Relaxed structures from a DFT study of the etch step (*N)SiF3 + COF2(g) → *N(COF) + SiF4(g) (COF2 breaking the last Si-N back bond; once the site has reacted with 2 HF; the site also has a dative bond) on β-Si3N4(0001) with 6.0 NH2 and 6.0 NH per nm²

They can include metastable forms, forms that only their symmetry keeps from distorting, and reference structures, such as a clean host or a free molecule. Many lattices were held, and may come from another functional. Learned potentials proposed many of the starting structures, and made any amorphous part.

A slab (1 C, 1 F, 45 H, 68 N, 1 O and 44 Si atoms), relaxed in r2SCAN+rVV10 with the first 60 atoms held:
160
Lattice="13.1581 0 0 -6.5791 11.3953 0 0 0 25" pbc="T T F"
H 10.91 0.98 6
H 6.86 1.36 6
H 1.97 1.46 6
H 4.33 4.77 6
H 0.28 5.16 6
H 8.55 5.26 6
H -2.25 8.57 6
H 6.86 8.96 6
H 1.97 9.06 6
H 4.55 1.87 6.36
H -0.66 2.73 6.36
H 9.27 3 6.36
H -2.03 5.66 6.36
H 5.92 6.52 6.36
H 2.69 6.8 6.36
H 4.55 9.46 6.36
H -0.66 10.32 6.36
H -3.89 10.6 6.36
N 8.77 0 7.2
Si 10.49 0.21 7.2
Si 7.73 1.38 7.2
Si 1.52 2.21 7.2
N -0.2 2.39 7.2
N 4.61 2.43 7.2
N 8.75 2.78 7.2
N 2.19 3.8 7.2
Si 3.91 4.01 7.2
Si 1.15 5.18 7.2
Si 8.1 6.01 7.2
N -1.97 6.22 7.2
N 6.38 6.19 7.2
N 2.17 6.58 7.2
N 8.768 7.6 7.2
Si -2.67 7.81 7.2
Si 7.73 8.98 7.2
Si 1.52 9.8 7.2
N -0.2 9.99 7.2
N 4.61 10.02 7.2
N -4.41 10.38 7.2
N 4.39 0 8.65
N 10.98 1.02 8.65
N 1.97 1.37 8.65
N 6.78 1.41 8.65
Si 5.06 1.59 8.65
Si -1.15 2.42 8.65
Si 9.25 3.59 8.65
N -2.19 3.8 8.65
N 4.41 4.82 8.65
N 0.2 5.2 8.65
N 8.55 5.17 8.65
Si -1.52 5.39 8.65
Si 5.43 6.22 8.65
Si 2.67 7.38 8.65
N 4.39 7.6 8.65
N -2.17 8.62 8.65
N 1.97 8.97 8.65
N 6.78 9 8.65
Si 5.06 9.19 8.65
Si -1.15 10.02 8.65
Si -3.91 11.18 8.65
N 8.766 0.003 10.133
Si 10.486 0.201 10.1
Si 7.736 1.396 10.103
Si 1.502 2.212 10.095
N -0.222 2.399 10.094
N 4.63 2.422 10.089
N 8.76 2.797 10.098
Si 3.918 4 10.115
Si 1.156 5.19 10.125
Si 8.087 6.002 10.103
N -1.942 6.215 10.1
N 6.361 6.182 10.094
N 2.181 6.589 10.092
N 8.775 7.589 10.132
Si -2.661 7.797 10.104
Si 7.742 8.98 10.102
Si 1.507 9.807 10.101
N -0.216 9.985 10.095
N 4.619 10.017 10.092
N -4.384 10.367 10.092
N 2.196 3.802 10.186
N 2.002 1.33 11.454
Si 5.069 1.578 11.541
Si -1.172 2.407 11.548
Si 2.687 7.41 11.536
N 10.976 1.002 11.554
N 6.791 1.427 11.557
Si 9.246 3.606 11.561
N 4.404 4.812 11.582
N 0.235 5.22 11.606
N 8.533 5.178 11.559
Si -1.498 5.386 11.567
Si 5.422 6.224 11.553
N 4.4 7.613 11.627
N -2.171 8.606 11.555
N 1.959 8.975 11.553
N 6.806 9.034 11.559
Si 5.089 9.199 11.551
Si -1.151 9.997 11.559
Si -3.892 11.172 11.552
N -2.19 3.802 11.655
N -2.175 11.382 11.656
H 2.23 1.948 12.225
N -0.183 2.444 12.929
N 4.491 2.45 12.887
N 8.751 2.723 12.94
N -2.064 6.259 12.917
N 6.439 6.26 12.916
N 2.242 6.498 12.896
N -0.149 9.996 12.94
N 4.569 10.057 12.934
Si 10.467 0.224 13.018
Si 7.715 1.362 13.021
Si 8.128 6.038 13.011
Si -2.69 7.846 13.022
Si 7.721 8.999 13.036
Si 1.543 9.795 13.023
N -4.43 10.38 12.969
H 0.394 1.636 13.124
Si 3.999 4.064 13.085
Si 1.109 5.253 13.12
N -4.39 7.631 13.185
N 2.185 11.393 13.187
H 9.498 2.697 13.634
N 2.246 3.943 13.597
H -2.464 5.634 13.617
H 2.943 6.548 13.632
H 6.096 6.934 13.602
H 4.172 9.416 13.623
H -0.501 10.664 13.626
H 4.202 1.852 13.654
H -3.725 10.397 13.705
H -0.661 2.768 13.756
N 6.698 1.301 14.413
N 8.668 5.196 14.422
H -0.543 6.265 14.352
N -2.223 8.718 14.432
N 6.712 8.894 14.435
N 2.102 8.95 14.422
N 10.892 1.087 14.466
H 8.346 4.244 14.543
N 4.573 4.912 14.46
H 5.558 5.129 14.498
N 0.209 5.608 14.525
H 6.05 2.057 14.586
H 1.74 8.021 14.598
H -1.243 8.91 14.579
H 6.061 9.651 14.592
C 2.129 3.125 14.654
H 11.86 1.115 14.754
H -0.107 4.876 15.139
O 2.944 2.389 15.16
H 10.317 0.811 15.254
H 7.148 1.007 15.27
F 0.899 3.145 15.281
H 4.226 4.572 15.347
H 8.586 5.724 15.281
H -2.677 8.426 15.287
H 7.219 8.677 15.284
H 2.093 9.5 15.271

A slab (1 C, 1 F, 45 H, 68 N, 1 O and 44 Si atoms), relaxed in r2SCAN+rVV10 with the first 60 atoms held:
160
Lattice="13.1581 0 0 -6.5791 11.3953 0 0 0 25" pbc="T T F"
H 10.91 0.98 6
H 6.86 1.36 6
H 1.97 1.46 6
H 4.33 4.77 6
H 0.28 5.16 6
H 8.55 5.26 6
H -2.25 8.57 6
H 6.86 8.96 6
H 1.97 9.06 6
H 4.55 1.87 6.36
H -0.66 2.73 6.36
H 9.27 3 6.36
H -2.03 5.66 6.36
H 5.92 6.52 6.36
H 2.69 6.8 6.36
H 4.55 9.46 6.36
H -0.66 10.32 6.36
H -3.89 10.6 6.36
N 8.77 0 7.2
Si 10.49 0.21 7.2
Si 7.73 1.38 7.2
Si 1.52 2.21 7.2
N -0.2 2.39 7.2
N 4.61 2.43 7.2
N 8.75 2.78 7.2
N 2.19 3.8 7.2
Si 3.91 4.01 7.2
Si 1.15 5.18 7.2
Si 8.1 6.01 7.2
N -1.97 6.22 7.2
N 6.38 6.19 7.2
N 2.17 6.58 7.2
N 8.768 7.6 7.2
Si -2.67 7.81 7.2
Si 7.73 8.98 7.2
Si 1.52 9.8 7.2
N -0.2 9.99 7.2
N 4.61 10.02 7.2
N -4.41 10.38 7.2
N 4.39 0 8.65
N 10.98 1.02 8.65
N 1.97 1.37 8.65
N 6.78 1.41 8.65
Si 5.06 1.59 8.65
Si -1.15 2.42 8.65
Si 9.25 3.59 8.65
N -2.19 3.8 8.65
N 4.41 4.82 8.65
N 0.2 5.2 8.65
N 8.55 5.17 8.65
Si -1.52 5.39 8.65
Si 5.43 6.22 8.65
Si 2.67 7.38 8.65
N 4.39 7.6 8.65
N -2.17 8.62 8.65
N 1.97 8.97 8.65
N 6.78 9 8.65
Si 5.06 9.19 8.65
Si -1.15 10.02 8.65
Si -3.91 11.18 8.65
N 8.768 0.003 10.131
Si 10.488 0.201 10.101
Si 7.738 1.396 10.102
Si 1.5 2.211 10.095
N -0.224 2.399 10.093
N 4.631 2.423 10.09
N 8.761 2.798 10.098
Si 3.918 4 10.118
Si 1.156 5.19 10.123
Si 8.086 6.001 10.103
N -1.943 6.215 10.1
N 6.359 6.178 10.095
N 2.182 6.588 10.092
N 8.774 7.588 10.132
Si -2.662 7.797 10.104
Si 7.742 8.98 10.102
Si 1.508 9.808 10.101
N -0.214 9.985 10.094
N 4.62 10.016 10.092
N -4.381 10.365 10.091
N 2.195 3.801 10.188
N 2.008 1.327 11.448
Si 5.073 1.576 11.537
Si 2.687 7.411 11.536
Si -3.888 11.171 11.549
N 10.978 1.003 11.553
N 6.794 1.425 11.556
Si -1.171 2.408 11.553
Si 9.248 3.606 11.561
N 4.403 4.805 11.593
N 0.234 5.222 11.603
N 8.534 5.179 11.559
Si -1.498 5.387 11.566
Si 5.42 6.221 11.556
N 4.4 7.612 11.629
N -2.169 8.605 11.555
N 1.961 8.975 11.552
N 6.808 9.037 11.559
Si 5.089 9.2 11.552
Si -1.147 9.995 11.558
N -2.189 3.804 11.655
N -2.171 11.381 11.657
H 2.213 1.943 12.227
N -0.176 2.427 12.919
N 4.495 2.444 12.89
N 8.752 2.724 12.94
N -2.058 6.258 12.922
N 6.443 6.267 12.915
N 2.239 6.501 12.896
N -0.146 9.995 12.939
N 4.57 10.059 12.934
Si 10.472 0.23 13.023
Si 7.721 1.361 13.019
Si 8.13 6.041 13.01
Si -2.686 7.845 13.022
Si 7.725 9.002 13.036
Si 1.547 9.795 13.024
N -4.421 10.382 12.97
H 0.403 1.626 13.128
Si 4 4.057 13.101
Si 1.107 5.256 13.113
N -4.386 7.634 13.185
N 2.188 11.392 13.187
H 4.259 1.814 13.646
H 9.507 2.681 13.627
N 2.251 3.942 13.612
H -2.478 5.63 13.609
H 2.938 6.556 13.634
H 6.104 6.953 13.593
H 4.183 9.42 13.629
H -0.505 10.651 13.632
H -3.703 10.376 13.693
H -0.522 2.871 13.755
N 6.705 1.311 14.418
N 8.671 5.199 14.418
H -0.614 6.116 14.41
N -2.223 8.722 14.434
N 6.715 8.9 14.435
N 2.1 8.951 14.424
N 10.878 1.105 14.461
H 8.368 4.242 14.539
N 4.593 4.915 14.458
H 5.571 5.166 14.477
N 0.201 5.529 14.524
H 6.108 2.106 14.602
H 1.727 8.027 14.606
H -1.239 8.887 14.592
H 6.076 9.666 14.596
H 11.842 1.256 14.719
C 1.976 3.207 14.699
F 3.115 2.541 15.181
H 0.046 4.771 15.172
H 10.346 0.807 15.268
H 7.176 1.02 15.265
O 0.982 3.017 15.348
H 8.611 5.722 15.282
H -2.689 8.428 15.282
H 7.222 8.674 15.282
H 2.107 9.504 15.272
H 4.247 4.632 15.363

A slab (1 C, 1 F, 45 H, 68 N, 1 O and 44 Si atoms), relaxed in r2SCAN+rVV10 with the first 60 atoms held:
160
Lattice="13.1581 0 0 -6.5791 11.3953 0 0 0 25" pbc="T T F"
H 10.91 0.98 6
H 6.86 1.36 6
H 1.97 1.46 6
H 4.33 4.77 6
H 0.28 5.16 6
H 8.55 5.26 6
H -2.25 8.57 6
H 6.86 8.96 6
H 1.97 9.06 6
H 4.55 1.87 6.36
H -0.66 2.73 6.36
H 9.27 3 6.36
H -2.03 5.66 6.36
H 5.92 6.52 6.36
H 2.69 6.8 6.36
H 4.55 9.46 6.36
H -0.66 10.32 6.36
H -3.89 10.6 6.36
N 8.77 0 7.2
Si 10.49 0.21 7.2
Si 7.73 1.38 7.2
Si 1.52 2.21 7.2
N -0.2 2.39 7.2
N 4.61 2.43 7.2
N 8.75 2.78 7.2
N 2.19 3.8 7.2
Si 3.91 4.01 7.2
Si 1.15 5.18 7.2
Si 8.1 6.01 7.2
N -1.97 6.22 7.2
N 6.38 6.19 7.2
N 2.17 6.58 7.2
N 8.768 7.6 7.2
Si -2.67 7.81 7.2
Si 7.73 8.98 7.2
Si 1.52 9.8 7.2
N -0.2 9.99 7.2
N 4.61 10.02 7.2
N -4.41 10.38 7.2
N 4.39 0 8.65
N 10.98 1.02 8.65
N 1.97 1.37 8.65
N 6.78 1.41 8.65
Si 5.06 1.59 8.65
Si -1.15 2.42 8.65
Si 9.25 3.59 8.65
N -2.19 3.8 8.65
N 4.41 4.82 8.65
N 0.2 5.2 8.65
N 8.55 5.17 8.65
Si -1.52 5.39 8.65
Si 5.43 6.22 8.65
Si 2.67 7.38 8.65
N 4.39 7.6 8.65
N -2.17 8.62 8.65
N 1.97 8.97 8.65
N 6.78 9 8.65
Si 5.06 9.19 8.65
Si -1.15 10.02 8.65
Si -3.91 11.18 8.65
N 8.768 0.002 10.133
Si 10.488 0.202 10.101
Si 7.737 1.396 10.103
Si 1.5 2.211 10.096
N -0.224 2.4 10.094
N 4.631 2.423 10.089
N 8.76 2.797 10.098
Si 3.918 4 10.115
Si 1.156 5.189 10.123
Si 8.087 6.002 10.103
N -1.942 6.216 10.098
N 6.361 6.184 10.093
N 2.18 6.589 10.094
N 8.775 7.589 10.132
Si -2.662 7.798 10.103
Si 7.741 8.98 10.102
Si 1.507 9.806 10.101
N -0.215 9.984 10.094
N 4.619 10.016 10.092
N -4.383 10.366 10.091
N 2.195 3.802 10.187
N 2.004 1.328 11.45
Si 5.071 1.576 11.538
Si 2.684 7.407 11.541
N 10.98 1.003 11.554
N 6.792 1.425 11.555
Si -1.17 2.409 11.554
Si 9.247 3.606 11.562
N 4.404 4.814 11.582
N 0.233 5.216 11.604
N 8.533 5.179 11.559
Si -1.502 5.387 11.564
Si 5.423 6.227 11.552
N 4.397 7.614 11.632
N -2.172 8.608 11.553
N 1.956 8.97 11.554
N 6.805 9.036 11.559
Si 5.087 9.201 11.553
Si -1.15 9.997 11.558
Si -3.891 11.172 11.551
N -2.19 3.803 11.652
N -2.174 11.381 11.655
H 2.2 1.939 12.234
N -0.187 2.435 12.932
N 4.5 2.45 12.884
N 8.748 2.726 12.941
N -2.06 6.266 12.912
N 6.44 6.265 12.914
N 2.239 6.487 12.905
N -0.149 9.997 12.941
N 4.567 10.062 12.934
Si 10.468 0.232 13.021
Si 7.715 1.364 13.02
Si 8.129 6.039 13.012
Si -2.691 7.848 13.02
Si 7.721 9.001 13.036
Si 1.544 9.8 13.02
N -4.43 10.383 12.97
Si 4.01 4.062 13.084
Si 1.104 5.234 13.108
N 8.763 -0.001 13.184
H 0.378 1.635 13.177
N -4.391 7.634 13.186
H 9.5 2.683 13.63
N 2.258 3.94 13.61
H -2.443 5.635 13.617
H 2.97 6.505 13.616
H 6.098 6.943 13.597
H 4.177 9.423 13.628
H -0.498 10.673 13.622
H 4.218 1.851 13.652
H -0.525 2.954 13.728
H -3.722 10.396 13.703
N 6.698 1.3 14.414
N 8.665 5.201 14.422
N 0.076 5.41 14.45
H -0.609 6.15 14.426
N -2.225 8.719 14.431
N 6.711 8.901 14.435
N 2.109 8.955 14.418
N 10.867 1.107 14.46
N 4.583 4.915 14.46
H 5.568 5.141 14.485
H 6.053 2.058 14.589
H 8.363 4.245 14.552
H 1.772 8.013 14.568
H -1.248 8.926 14.58
H 6.072 9.668 14.597
H 11.83 1.288 14.701
C 2.166 3.118 14.669
O 3.011 2.414 15.175
H 10.356 0.787 15.274
H 7.158 1.016 15.269
F 0.944 3.097 15.3
H 4.268 4.532 15.342
H 8.622 5.731 15.282
H -2.689 8.445 15.286
H 7.214 8.669 15.282
H 2.077 9.491 15.276
H 0.371 5.147 15.374
